DFT results

According to ωB97M-V//r2SCAN+rVV10, the reaction Ru(acac)2(CO)2 → Ru(acac)2(CO)* + CO (Ru(acac)2(CO)2 = bis(acetylacetonato)dicarbonylruthenium) at a full inhibitor layer of (dimethylamino)trimethylsilane (bound by SiMe3(NMe2) + H* → SiC3H9* + C2H7N; 2.8 per nm²), less one molecule per cell, on amorphous SiO<sub>2</sub> film surface with an areal OH density of 4.1/nm² (A = 1.45 nm² per cell) (remark: not checked against measurements; an unconfirmed saddle; crowded by its periodic images; one patch of a glass that a learned potential made; the slab has a lower form) has an activation energy from the adsorbed state of 1.66 eV.
At the HSE06-D3(BJ)//r2SCAN+rVV10 level, the reaction AsH3(g) → AsH2* + H* (dissociative adsorption) at the two atoms of one dimer (bare Si and bare Si) on clean strained-Si (001) surface (2×1, +3.0% in-plane strain) (A = 2.51 nm² per surface cell) (remark: r2SCAN+rVV10 missed its lab check on barriers) shows an activation barrier relative to the adsorbed state of 0.57 eV, a transition state energy with respect to the isolated reactants of -0.58 eV and an E<sub>a</sub>,rev of 2.06 eV.